crystal; symmetry; theory; remark; result
CrCoCu; Imm2; MACE-MPA-0 (machine-learned potential); doubtful: it relaxed to a cell whose proportions differ from the given one's by over 8%; lowest zone-centre optic mode frequency (negative when imaginary) 141.9 cm^-1
HfTiN2; P4/nmm; PET-OMAD-S (machine-learned potential); -; lowest zone-centre optic mode frequency (negative when imaginary) 110.5 cm^-1
CrMnAs2; Pmc21; SevenNet-l3i5 (machine-learned potential); -; lowest zone-centre optic mode frequency (negative when imaginary) 107.7 cm^-1
TaSi3C4; P3m1; GGA-PBEsol; -; lowest zone-centre optic mode frequency (negative when imaginary) 82.64 cm^-1
RuCuAl2; Cmme; MACE-MPA-0 (machine-learned potential); -; lowest zone-centre optic mode frequency (negative when imaginary) 101.7 cm^-1
FeCoB2; Amm2; MACE-MPA-0 (machine-learned potential); -; lowest zone-centre optic mode frequency (negative when imaginary) 221.1 cm^-1
PbSnSSe; R3m; GGA-PBE; -; lowest zone-centre optic mode frequency (negative when imaginary) 25.11 cm^-1
half-Heusler HfPtGe; -; GGA-PBEsol; -; "lowest zone-centre optic mode frequency (negative when imaginary) 172.1 cm^-1; mean high-frequency relative permittivity 16.91; polarization-averaged long-wavelength refractive index 4.112; extraordinary minus ordinary refractive index 0.000"
FeNiSi2; Pmn21; MACE-MPA-0 (machine-learned potential); -; lowest zone-centre optic mode frequency (negative when imaginary) 142.6 cm^-1
RbPb2AsBr2; P-6m2; MACE-MPA-0 (machine-learned potential); -; lowest zone-centre optic mode frequency (negative when imaginary) 32.34 cm^-1
Bi2SSeTe; R3m; SevenNet-l3i5+D3(BJ) (machine-learned potential); -; lowest zone-centre optic mode frequency (negative when imaginary) 38.13 cm^-1
Pb2SnSSe2; P3m1; PET-MAD-S 1.6 (machine-learned potential); -; lowest zone-centre optic mode frequency (negative when imaginary) 18.79 cm^-1